Simulation summary

formula & symmetry & case & theory & lattice parameter along the a axis [Å] & length of lattice vector b [Å] & cell length c [Å] & average distance from the dopant site to its 4 nearest neighbors [Å] & relative change in volume per atom [%] \\
\hline
ordered CdSe$_{0.375}$Te$_{0.625}$ & Cm, No. 8 & $\mathrm{Mn_{Cd}}$ (site 5 of 5), site fraction 1/16 & HSE06 & 9.044 & 18.08 & 7.823 & 2.715 & -0.560 \\
ordered Ga$_{0.5}$Al$_{0.5}$P & C2/m, No. 12 & $\mathrm{As_{P}}$ (next to 2 Al, 1 Ga and 1 P), site fraction 1/16 & r2SCAN & 13.12 & 3.862 & 6.690 & 2.423 & 0.753 \\